r2SCAN run on tetragonal Co₄TiGe₆ (I4̄2m), (100) surface, d_slab = 9.1 Å finished: specific surface energy = 1.6 J/m²
LDA run on orthorhombic NiIrMnV (Pmmm), Vac_Ni× defect, 32-atom simulation cell finished: density of states within about 0.4 eV of the Fermi energy = 0.868 states/eV per atom, spin polarisation near the Fermi level = -0.08 %, total spin moment m_s of the cell = 8.514 μB, highest spin magnetic moment among all atomic sites = 1.503 μB
r2SCAN run on orthorhombic BiInAu₄ (Cmcm) finished: lattice parameter a = 3.931 Å, length of lattice vector b = 18.71 Å, lattice constant c = 6.899 Å
AM05 run on tetragonal CdNa₂SiSe₄ (I4̄2m) finished: V/N = 24 A^3/atom
PET-MAD-S 1.6 (machine-learned potential) run on cubic AgAuCa₂ (Fm3̄m), Cu_Au defect, sublattice concentration 1/8 finished: ΔE_sub = 1.7 eV
LDA run on LaTi2AlO6 (Pmc21), neutral O vacancy (site 3 of 4), 40-atom cell, from the pure elements (remark: doubtful: it includes the strain energy of another functional's geometry) finished: E_f = 6.5 eV
r2SCAN run on hexagonal Zn₃PtY₃Si₂ (P6̄2m), (101̄0) surface, d_slab = 11.7 Å finished: specific surface energy = 1.5 J/m²
PBEsol run on MnPt4Fe2Co3 (P2/m) finished: V/N = 13 A^3/atom
HSE06 run on rhombohedral AlRu₄Ta₃ (R3̄m), (112̄0) surface, d_slab = 4.4 Å finished: computed band-gap energy = 0.0 eV
PBEsol run on monoclinic Mo₂W₂V₇ (C2/m) (remark: without LO-TO splitting) finished: highest phonon wavenumber at q = 0 (without LO–TO splitting) = 293 cm⁻¹
r2SCAN+rVV10 run on orthorhombic Ga₂BN₂P (Imm2) finished: V/N = 12 A^3/atom
HSE06 run on orthorhombic CoC₄N₂H₄Cl₂ (Cmmm) finished: highest spin magnetic moment among all atomic sites = 2.669 μB
PBEsol+DMFT run on Hf2TiV2S10 (P-3m1) finished: maximum PM-phase persistent d-shell moment = 0.838 μB, highest instantaneous on-site magnetic moment of the d electrons = 1.899 μB
SevenNet-0 (machine-learned potential) run on tetragonal Ir₈Mg (I4/mmm) finished: K_0 = 217 GPa
PBEsol run on rhombohedral CuBa (R3̄m), (112̄0) surface, d_slab = 8.7 Å finished: specific surface energy = 0.6 J/m²
LDA run on monoclinic Al₄SeS₅ (Cm) finished: average electron effective mass = 0.53 m_e